With optPBE-vdW, we obtain for Hg3GeSe4 (#5) (remark: doubtful: it relaxed to a cell whose proportions differ from the given one's by over 8%) an energy of formation of -0.13 eV per atom. With DFT-r2SCAN, we obtain for Ba2CdWO6 (I4/m) a mean electronic relative permittivity of 4.455, a long-wavelength refractive index (mean over directions) of 2.111 and a birefringence (extraordinary less ordinary index) of 0.006. With DFT (LDA), we obtain for Hf3NbRu2 (I-4m2) a density of states within about 0.4 eV of the Fermi level of 0.724 states/eV per atom. Calculations on ordered VGe0.25Sn0.75 (#215) with DFT-HSE06 (remark: not the ground state) yield a density of states within about 0.2 eV of the Fermi level of 0.875 states/eV per atom, a spin polarisation near the Fermi level of -50.30 % and a largest spin moment on one atom of 2.639 μB. With DFT-HSE06, we obtain for NaHgSbTe4 (#82) an elastic constant C33 of 14.42 GPa, an elastic constant C44 of 4.26 GPa, a Poisson's ratio (Hill average) of 0.358, a longitudinal speed of sound in a polycrystal of 1.813 km/s, a transverse speed of sound in a polycrystal of 0.853 km/s and an elastic Debye temperature of 82.79 K. With DFT-PBEsol, we obtain for Pb4GeSe2Te3 (#160) (remark: doubtful) a hole mass (harmonic mean over directions) of 0.114 m_e. With rVV10, we obtain for ordered MoSe0.5Te1.5 (#6) a lowest optical phonon at the zone centre (negative if imaginary) of 93.13 cm⁻¹. Calculations on RbRaF6 (#200) (-2% strain applied along the [001] axis) with PET-MAD-S 1.6 (machine-learned potential) (remark: doubtful: the cells may differ in a second way, such as a distortion that only some of them made, so their differences needn't come from the stated change; without LO-TO splitting) yield a top optical phonon of 269 cm⁻¹. With DFT-r2SCAN, we obtain for fluorite-type PtSn2 (#225) a density of states within about 0.2 eV of the Fermi level of 0.317 states/eV per atom, a mean Fermi velocity of 9.340 10⁵ m/s, a Drude plasma energy (mean over directions) of 5.896 eV and a resistivity times mean free path, ρλ (mean over directions) of 14.61 10⁻¹⁶ Ω m². Calculations on YHf2TaO8 (#119) with DFT (LDA) (remark: doubtful) yield a mean electron mass of 1.28 electron masses. With DFT-HSE06, we obtain for MgZn5O6 (#156) a theoretical band gap of 2.75 eV. Calculations on ordered LaPtSb0.25As0.75 (#44) with DFT-PBEsol yield an energy of formation of -1.26 eV per atom. With DFT-PBEsol, we obtain for ordered CsCl0.2I0.8 (#71) a shear modulus (Hill average) of 4.76 GPa, a Young's modulus (Hill average) of 12.39 GPa, a Poisson's ratio (Hill average) of 0.301, a longitudinal speed of sound in a polycrystal of 2.096 km/s and a transverse speed of sound in a polycrystal of 1.118 km/s. Calculations on GeHfO4 (#65) with DFT-PBEsol yield an energy of formation of -2.56 eV per atom. With PBE0+SOC, we obtain for Mg2SeTe (P3m1) (remark: without LO-TO splitting) a top optical phonon of 294 cm⁻¹. With DFT-HSE06, we obtain for γ-MoC ((0001)-plane biaxial strain: -2%) (remark: without LO-TO splitting) a top optical phonon of 652 cm⁻¹.